Relaxed structures from a DFT study of the gas-phase ligand exchange Ti(CH3)Cl3 + AlI3 → Ti(CH3)Cl2I + AlClI2

They can include metastable forms and fragments. Learned potentials proposed many of the starting structures.

A free molecule (1 C, 2 Cl, 3 H, 1 I and 1 Ti atoms, singlet), relaxed in ωB97X-D3(BJ):
8
pbc="F F F"
Ti 0.116 0.134 0.899
C -0.214 -0.104 -1.071
H -1.1 0.498 -1.333
H -0.397 -1.171 -1.273
H 0.672 0.251 -1.623
Cl 0.445 2.264 1.156
Cl -1.681 -0.618 1.858
I 2.158 -1.254 1.385

The products' complex (1 Al, 1 C, 3 Cl, 3 H, 3 I and 1 Ti atoms, singlet), relaxed in ωB97X-D3(BJ):
12
pbc="F F F"
Ti 0.203 -0.949 0.079
C 1.007 -0.848 -1.781
H 1.798 -0.089 -1.841
H 0.161 -0.575 -2.438
H 1.39 -1.842 -2.051
Cl 0.44 1.538 -0.022
Cl -1.958 -0.252 1.004
Cl -0.664 -2.928 -0.225
Al -1.242 1.823 1.395
I 2.104 -1.321 1.647
I -0.397 1.978 3.681
I -2.84 3.464 0.552

An intermediate (1 Al, 1 C, 3 Cl, 3 H, 3 I and 1 Ti atoms, singlet), relaxed in ωB97X-D3(BJ):
12
pbc="F F F"
Ti 0.804 0.567 -0.381
C -0.393 0.952 -1.974
H -1.256 1.494 -1.548
H -0.726 0.023 -2.459
H 0.148 1.595 -2.681
Cl 1.732 2.548 -0.388
Cl -0.834 -1.307 -0.021
Cl 2.375 -0.762 -1.027
Al -0.593 -1.444 2.181
I 1.219 -2.992 2.726
I 0.287 0.975 2.291
I -2.764 -1.65 3.28
